With hybrid DFT (HSE06), we obtain for monoclinic K₅BaNbP₄ [Cc] a calculated least direct gap of 1.91 eV and a calculated band gap with spin-orbit coupling of 1.82 eV. With hybrid DFT (HSE06), we obtain for monoclinic Cs₂TiH₄F₁₀ [P2₁/c] a calculated least direct gap of 7.14 eV and a calculated band gap with spin-orbit coupling of 7.14 eV. Calculations on monoclinic BaZnV₂O₇ (barium zinc divanadate) [P2₁/c] with hybrid DFT (HSE06) yield a calculated least direct gap of 4.74 eV and a calculated band gap with spin-orbit coupling of 4.74 eV. With hybrid DFT (HSE06), we obtain for monoclinic CmPN₃ [P2₁] a calculated least direct gap of 0.46 eV. With DFT (r2SCAN), we obtain for monoclinic Cu₂ZrTeSeS [C2/m] a calculated least direct gap of 0.39 eV and a calculated band gap with spin-orbit coupling of 0.12 eV. Calculations on monoclinic Ba₂Sr(BO₃)₂ [C2/m] with hybrid DFT (HSE06) yield a calculated least direct gap of 5.33 eV and a calculated band gap with spin-orbit coupling of 5.33 eV. Calculations on triclinic C₁₅H₉F₅N₂O₂ [P1̄] with hybrid DFT (HSE06) yield a calculated least direct gap of 4.11 eV and a calculated band gap with spin-orbit coupling of 4.09 eV. Calculations on triclinic Li₅Mn₃Cr₂O₁₀ [P1̄] with hybrid DFT (HSE06) yield a calculated least direct gap of 2.86 eV.